Simulation summary

compound  symmetry  system  method  remark  result
gas-phase reaction AlMe2Cl(NCMe) → AlMe2Cl + MeCN  -  NCMe: acetonitrile  r2SCAN-D4//PBE0-D3(BJ)  this method missed its lab check  bond dissociation enthalpy at 298 K 86.9 kJ/mol
TiSi2  Fddd, orthorhombic  Cl_i, minimum-energy configuration, Cl_Si plus kicked-out Si, Cl coordination 5 Ti + 10 Si, off-lattice host Si, Cl2(g) as the Cl reservoir  r2SCAN+rVV10 on rescaled r2SCAN geometries  not checked against measurements  solution energy (without zero-point energy) 3.27 eV; solution energy (with zero-point energy from r2SCAN) 3.29 eV
gas-phase dissociative electron attachment e⁻ + PH2(NMe2) → PH2 + NMe2⁻  -  -  ωB97M-V//ωB97X-D3(BJ)  not checked against measurements  thermochemical threshold energy at 0 K 2.36 eV
an adatom of Hf on free-standing monolayer 2H-MoSe2  -  -  dielectric-dependent range-separated hybrid r2SCAN  a charge is only barely stable  most stable charge with Fermi level in mid gap 1 e; highest stable charge 2 e; lowest stable charge -1 e
AlClI adsorbate on Al3Ta(110), Al-terminated  -  -  r2SCAN+rVV10//rev-vdW-DF2  the same calculation in rev-vdW-DF2 missed its lab check  formation energy (against Al(s), HCl(g), HI(g) and H2(g)) -3.41 eV
the gas-phase reaction IrCl(CO)2 + H2 → IrH(CO)2 + HCl  -  -  CCSD(T)//PBE0-D3(BJ)  not checked against measurements; the saddle lies below the separated products; oxidative addition wasn't searched  activation enthalpy at 298 K (one step, from separated reactants) 41.2 kJ/mol
bare Mo(110) surface  -  reaction MoCp2H2 → MoH(C5H5)2* + H* (MoCp2H2 = bis(cyclopentadienyl)dihydridomolybdenum) at a full inhibitor layer of butanethiol (bound by BuSH → C4H9S* + ½ H2; 5.9 per nm²), 1.54 nm² supercell  r2SCAN+rVV10  not checked against measurements; the inhibitors move aside, over an unknown barrier; the top may be a constrained point on the way into the layer  transition-state energy (relative to the separated reactants) 3.26 eV; shift of the transition-state energy by the inhibitor (inhibited less uninhibited surface, each at its best site) 6.53 eV
a parallel bilayer of ZrSe2 sliding from AbC AbC to AbC BcA stacking  -  sites lettered from the bottom, anions in capitals  DFT (LDA)  not checked against measurements  lattice constant (fixed at the lone layer's) 3.709 Å
amorphous Ga2O3  -  O atom (neighbours Ga at 1.87 Å (which has 4 O), Ga at 1.88 Å (4 O), Ga at 1.92 Å (4 O); 3.11 Å from the defect) at an O vacancy holding one H (charge +1; as H on metal; the missing O was bonded to 3 Ga; nearest metals Ga at 1.9 Å, Ga at 2.2 Å, Ga at 2.3 Å, Ga at 3.3 Å and Ga at 3.7 Å)  LAK on r2SCAN geometries  such values missed their lab check; a learned potential made the glass  quadrupole coupling C_Q of ¹⁷O 4.82 MHz; field-gradient asymmetry η 0.53
otherwise H-terminated Ge(001)-(2×1)  -  reaction SiH3* + H* → SiH2* + H2(g) (elimination from an adsorbed fragment; the group's H leaves with the other site's H) at the two atoms of one dimer (Ge-SiH3 and Ge-H), 2.56 nm² surface cell  transition-state theory on RPBE//r2SCAN+rVV10  not checked against measurements; a spin crossing wasn't calculated  log10 of the rate constant of crossing the barrier in s⁻¹ (300 °C) -3.1; log10 of the rate constant of crossing the barrier in s⁻¹ (400 °C) -0.3; log10 of the rate constant of crossing the barrier in s⁻¹ (500 °C) 1.8
quartz (SiO2)  P3221, trigonal  Cu_Si, charge -2, spin 1/2, about C2 symmetry, nucleus: Si with 4 O at 1.55 to 1.65 Å, 3.12 Å from the atom with the most spin, mean of 2 alike  DFT-HSE06  the isotropic part lacks core polarization  isotropic ²⁹Si hyperfine coupling a 1.82 MHz; axial ²⁹Si hyperfine coupling b (A∥ = a + 2b) 0.56 MHz
TiN(111), with a full layer of NH in the places of the next N  -  reaction N-TiCl3* + NH3 → N-TiCl2(NH2)* + HCl (co-reactant's ligand exchange; following N-H* + TiCl4 → N-TiCl3* + HCl; the grafted Ti is bonded to one N and two NH of the surface), 0.93 nm² surface cell  transition-state theory on r2SCAN+rVV10  this method missed its lab check on barriers; a lower path may exist; the products lie above the transition state  log10 of the rate constant of crossing the barrier in s⁻¹ (from the adsorbed state, 300 °C) 0.0; log10 of the rate constant of crossing the barrier in s⁻¹ (from the adsorbed state, 400 °C) 1.9
amorphous Al2O3 film surface with an areal OH density of 7.2/nm²  -  reaction O-H* + Hf(NMe2)4 → O-Hf(NMe2)3* + HNMe2 (Hf(NMe2)4 = tetrakis(dimethylamido)hafnium) at a full inhibitor layer of ethanol (bound by EtOH + OH* → C2H5O* + H2O; 5.4 per nm²), supercell area 1.11 nm², p_gas = 10 Pa  transition-state theory on ωB97M-V//r2SCAN+rVV10  not checked against measurements; a surface atom is drawn up, over an unknown barrier; from a constrained structure, not a true saddle; one patch of a glass that a learned potential made; the slab has a lower form; the top may be a constrained point on the way into the layer; with estimated vibrations  log10 of the net rate per site in s⁻¹, ignoring competing reactions (150 °C) -10.3; log10 of the net rate per site in s⁻¹, ignoring competing reactions (250 °C) -9.4; log10 of the net rate per site in s⁻¹, ignoring competing reactions (350 °C) -8.7
formation of [Fe(C2H4NO2)(H2O)4]⁺ from [Fe(H2O)6]²⁺ and C2H4NO2⁻ with release of 2 H2O in aqueous solution  -  ligand, in any protonation state: glycinate  PBE0-D3(BJ)/SMD//B3LYP-D4 with no outer waters  the same calculation in ωB97M-V/SMD missed its lab check; the method's mean absolute error on like measurements is 8.8 log units  log10 of the binding constant at 25 °C 13.1
rutile GeO2  P42/mnm  interstitial W  DFT-r2SCAN  the spin is unsure; a lower state may be missing; the guest may have taken a host atom's site  unpaired electrons (charge +6) 0.0; unpaired electrons (charge +5) 1
Σ17(410)[001] STGB in rocksalt MgO  -  -  DFT-r2SCAN  not checked against measurements  work of separation to the crystal's plain, relaxed faces 1.22 J/m²; work of cleaving the perfect crystal on the boundary's planes 2.95 J/m²
AlH3(N(CH3)3)(ads) → AlH2(N(CH3)3)(ads) + H(ads) on Rh(111)  -  -  r2SCAN+rVV10//rev-vdW-DF2  the same calculation in rev-vdW-DF2 missed its lab check; it probably has a faster way to split; the slab's lower magnetic state isn't used  activation barrier from the adsorbed reactant 0.06 eV; energy of the transition state relative to the gas-phase reactant -4.59 eV
Ru thermal ALD on Ru(0001) with RuOF4 as the precursor and Si2H6 as the co-reactant  -  doses: 10 Pa for 2 s then 100 Pa for 10 s, with 5 s purges  a mean-field microkinetic model on RPBE//rev-vdW-DF2 (worse than guessing on published processes)  this model missed its lab check; some by-products' volatility is assumed; no growth of Ru, with solid RuO2 favoured; that may be false, as this functional puts deposition too far uphill  net Ru growth per cycle (300 °C) 0.00 atoms/nm²
amorphous In-Ga-Zn oxide (In:Ga:Zn = 1:3:2)  -  O atom (neighbours Ga at 1.88 Å (which has 5 O), In at 2.10 Å (5 O), In at 2.18 Å (6 O)), defect-free, quenched sample 3, 1 eV broadening, energy scale calibrated to ZnO's measured peak  LAK with a full core hole on r2SCAN geometries  not checked against measurements; a learned potential made the glass  peak cross-section of the O K-edge absorption (1st of 4 peaks) 0.87 Mb; peak cross-section of the O K-edge absorption (2nd of 4 peaks) 0.70 Mb; peak cross-section of the O K-edge absorption (3rd of 4 peaks) 0.80 Mb; peak cross-section of the O K-edge absorption (4th of 4 peaks) 0.29 Mb
am-InGaZnO4 with a surface OH concentration of 6.9 per nm²  -  surface In atom (bonded to 4 O, and to Cl of the adsorbate; 1.4 Å below the adsorbate-free surface's top heavy atom) beside intact adsorbed InCl3, adsorbate coverage of 0.86 per nm²  PBEsol ΔSCF on r2SCAN+rVV10 geometries  its lab check passed, but had no case like this; one small patch, and a learned potential made the glass; the surface is metastable, as it has a lower form; partly dissociated, with a bond stretched by over 18%; a bond of the surface opens  core-level In 3d5/2 binding-energy shift (relative to the substrate's own line) 0.75 eV
a-InGaZnO (In:Ga:Zn = 2:1:1)  -  O atom (bonded to 1 In, 1 Ga and 1 Zn; 2.83 Å from the defect) at an O vacancy (charge 0; the missing O was bonded to 4 In; nearest metals In at 1.9 Å, In at 2.2 Å, In at 2.6 Å, In at 2.7 Å and Zn at 3.2 Å)  DFT-r2SCAN  such values missed their lab check; a learned potential made the glass  quadrupole coupling C_Q of ¹⁷O 5.51 MHz; field-gradient asymmetry η 0.60
hydroxylated monoclinic ZrO2(-111), with 4.5 bridging OH per nm²  -  reaction O-H* + Hf(MeCp)2Me(OMe) → O-Hf(MeCp)2(OMe)* + CH4 (Hf(MeCp)2Me(OMe) = methoxo(methyl)bis(methylcyclopentadienyl)hafnium), 1.33 nm² cell  r2SCAN+rVV10  this method missed its lab check on barriers; other bonds change too  transition-state energy (relative to the separated reactants) -0.94 eV
isolated neutral Si–Mo atom pair  -  b = 0 trajectory on the lowest electronic state found, as a function of relative translational energy  scalar-relativistic MP2  not checked against measurements  distance of closest approach (at 1 eV) 1.752 Å; distance of closest approach (at 3 eV) 1.656 Å; distance of closest approach (at 10 eV) 1.482 Å; distance of closest approach (at 100 eV) 1.009 Å; distance of closest approach (at 300 eV) 0.759 Å; distance of closest approach (at 1000 eV) 0.520 Å
GaAs  -  V_Ga-H_i associate, charge 0, spin 1, about Cs symmetry, nucleus: As with 3 Ga at 2.44 to 2.46 Å, with the most spin, mean of 2 alike  DD-PBE0 on HSE06 geometries  the ground state is unsure; the isotropic part lacks core polarization  isotropic ⁷⁵As hyperfine coupling a 117 MHz; axial ⁷⁵As hyperfine coupling b (A∥ = a + 2b) 59.1 MHz